zirconium mercury nitride (Zr2HgN) [No. 194], (10-11) slab by r2SCAN => WF 3.88 eV
BeCdGe2P4 (100) [No. 82] by the study of adsorption in HSE06 (starting from r2SCAN's structures) => hybrid-DFT (HSE06) adsorption energy for *O -0.51 eV, hybrid-DFT (HSE06) adsorption energy for *S -1.07 eV, ΔΔE_ads(O − S) from HSE06 hybrid DFT 0.56 eV